Calculated properties

We ran r²SCAN on the (150) surface of LaPbGe (space group Cmcm) and found that its surface energy is 0.63 J/m2.